Simulation summary

crystal & space group & functional & mean electron mass [m_e] \\
\hline
ordered In$_{0.5}$Ga$_{1.5}$O$_{3}$ & Cm, #8 & rSCAN & 0.24 \\